BaAg4Ga2 (space group Cmmm) by DFT-r2SCAN => Bader partial charge averaged over Ba sites 1.29 e, Bader partial charge averaged over Ag sites -0.27 e, Bader partial charge averaged over Ga sites -0.11 e
Mg3PtSn (space group C2/m, monoclinic) by DFT-r2SCAN => N(EF) with SOC 0.32 per eV per atom
TlAgCu2F8 (space group I422) by r²SCAN+U => V/N 12.8 Å³ per atom
Zr6IrPd5 (space group Immm, orthorhombic) by DFT-r2SCAN => mean Zr Bader volume 14.3 Å^3, mean Ir Bader volume 26.0 Å^3, mean Pd Bader volume 22.1 Å^3